Within DFT (r2SCAN), Ge1 Sc6 [P21] (remark: the magnetic order is undecided) is found to have a net magnetization of 0.34 μ_B/atom.

Within r²SCAN+U+rVV10, Co1 La2 O6 Sn1 [P21/c] is found to have an atomic volume of 13.0 Å³/atom.